Computed values

rubidium sodium cerium fluoride Rb3Na2CeF9 (P-3m1) | DFT-r2SCAN | distance to the next valence band: 0.00 eV
Sc$_{3}$Bi$_{2}$Sb (Immm, No. 71) | r2SCAN+rVV10 | colour CIELAB (L*): 73 | colour CIELAB (a*): 1 | colour CIELAB (b*): -1 | colour CIELAB (C*): 1
C$_{7}$H$_{6}$N$_{2}$ (P2$_{1}$, No. 4) | r2SCAN+rVV10 | elastic constant (C44): 12.5 GPa | elastic constant (C55): 5.0 GPa | elastic constant (C66): 9.1 GPa | elastic constant (C15): 0.4 GPa | elastic constant (C25): -2.3 GPa | elastic constant (C35): 1.8 GPa
ScRhPtAu (Pmmm) | DFT-r2SCAN | elastic constant (C11): 275 GPa | elastic constant (C12): 148 GPa | elastic constant (C13): 149 GPa | elastic constant (C22): 265 GPa | elastic constant (C23): 145 GPa | elastic constant (C33): 269 GPa
PbMnF$_{4}$ (C2/c, No. 15) | r2SCAN+U | theoretical least direct gap: 3.43 eV | theoretical band gap with spin-orbit coupling: 3.04 eV
(NH$_{4}$)$_{2}$PtBr$_{6}$ (Fm$\bar{3}$m, No. 225) | r2SCAN+rVV10 | mean electron effective mass: 0.45 m_e
Na3Pm3HfS8 (R-3m) | r2SCAN+rVV10 | mean Bader basin volume (Na): 9.2 Å³ | mean Bader basin volume (Pm): 18.3 Å³ | mean Bader basin volume (Hf): 12.4 Å³ | mean Bader basin volume (S): 33.4 Å³
C$_{14}$H$_{10}$BrN$_{3}$ (Cc, No. 9) | r2SCAN+rVV10 | electrons per atom (filled shells, Br 4p): 5.0 | band centre from the valence band top (filled shells, Br 4p): -3.27 eV
Ba$_{2}$Zn$_{2}$(PO$_{4}$)$_{2}$(TeO$_{3}$) (P2$_{1}$/c, No. 14) | DFT-r2SCAN | shear modulus: 25.9 GPa | Young's modulus: 67.0 GPa | Poisson ratio: 0.29 | density: 4.79 g/cm³ | hydrostatic bulk modulus: 52.7 GPa | universal anisotropy index: 0.42
Mg2ZnF6 (P-3m1) | DFT-HSE06 | theoretical band gap: 8.0 eV
Mn2TaSe6 (C2/m) | r2SCAN+rVV10 | states at Fermi level with spin-orbit coupling: 0.37 per eV per atom
Mg$_{4}$Zn$_{5}$ (I4/mmm, No. 139) | DFT-r2SCAN | interband ε2 (3 eV): 5.8 | interband ε2 (5 eV): 1.2
ScPt$_{3}$Zn$_{2}$ (P4/mmm, No. 123) | DFT-r2SCAN | reflectance (450 nm): 51 % | reflectance (550 nm): 60 % | reflectance (633 nm): 62 % | reflectance (650 nm): 63 %
HfPd$_{6}$Ga (P4/mmm, No. 123) | DFT-r2SCAN | quadrupole coupling size (Ga): 0.685 MHz | highest NQR line (Ga): 0.342 MHz
NiRh$_{2}$B$_{2}$ (C2/c, No. 15) | DFT-r2SCAN | field gradient Vzz (Ni): -1.76 ×10²¹ V/m² | field gradient's asymmetry (Ni): 0.51 | quadrupole coupling size (Ni): 6.90 MHz | highest NQR line (Ni): 3.60 MHz | field gradient Vzz (Rh): 1.30 ×10²¹ V/m² | field gradient's asymmetry (Rh): 0.74
MgRh$_{2}$Ga$_{4}$ (P4$_{2}$/mnm, No. 136) | DFT-r2SCAN | mean Bader charge (Mg): 1.57 e | mean Bader charge (Rh): -1.25 e | mean Bader charge (Ga): 0.23 e
Pd$_{2}$ZnAl$_{3}$ (P4/mmm, No. 123) | DFT-r2SCAN | permittivity at 633 nm (ε1): -7.7 | permittivity at 633 nm (ε2): 24
La$_{2}$Pt$_{4}$GaAl (P$\bar{3}$m1, No. 164) | DFT-r2SCAN | elastic constant (C11): 189 GPa | elastic constant (C12): 102 GPa | elastic constant (C13): 76.8 GPa | elastic constant (C33): 129 GPa | elastic constant (C44): 31.0 GPa | elastic constant (C14): 1.6 GPa
RbLa(CO3)2 (C2/c) | DFT-r2SCAN | electron density of states mass: 2.9 m_e | effective density of conduction states at 300 K: 1.3e+20 per cm³ | distance to the next conduction band: 0.13 eV | hole mass: 6.4 m_e | hole density of states mass: 6.8 m_e | effective density of valence states at 300 K: 4.5e+20 per cm³
TiNbPdZn (P4mm, No. 99) | DFT-r2SCAN | permittivity at 633 nm (ε1): -7.5 | permittivity at 633 nm (ε2): 23
Gd$_{2}$Te$_{4}$O$_{11}$ (C2/c, No. 15) | DFT-r2SCAN | largest spin moment within a sphere: 6.87 μB | best other order less best altermagnet: -1.1 meV per magnetic atom
Sr$_{2}$Ni$_{2}$GeN (Immm, No. 71) | DFT-r2SCAN | quadrupole coupling size (Ni): 8.94 MHz | highest NQR line (Ni): 4.71 MHz | field gradient Vzz (Ge): -7.37 ×10²¹ V/m² | field gradient's asymmetry (Ge): 0.62 | quadrupole coupling size (Ge): 34.9 MHz | highest NQR line (Ge): 5.63 MHz
HP-Bi2O3 (P31c) | DFT-r2SCAN | electron density of states mass: 0.34 m_e | effective density of conduction states at 300 K: 4.9e+18 per cm³ | distance to the next conduction band: 0.32 eV | hole mass: 1.9 m_e | hole density of states mass: 2.7 m_e | effective density of valence states at 300 K: 1.1e+20 per cm³
Pt$_{2}$RhTe$_{6}$ (P$\bar{3}$1m, No. 162) | r2SCAN+rVV10 | unscreened plasma energy of free electrons: 4.02 eV | least unscreened plasma energy over polarisations: 3.20 eV | lowest plasmon: 19.09 eV | plasmonic quality −ε1/ε2 at 633 nm: 0.04 | sunlight absorbed by an opaque piece: 41 % | daylight through a 10 nm film: 17 %